First-principles data

Formula	Space group	System	Functional	Result
Al2B3As3Sb2	Imm2	+1% uniaxial strain along [010]	DFT-r2SCAN	d_max from Al to its first coordination shell 2.580 angstrom; mean strain normal to the load axis -0.211 %
VNi2AgS4	P-42m, No. 111	(001) in-plane biaxial strain of +2%, no out-of-plane cell relaxation	DFT-PBEsol	avg. NN distance rNN 2.247 angstrom; shortest Ni nearest-neighbour distance 2.219 angstrom; d_max from Ni to its first coordination shell 2.219 angstrom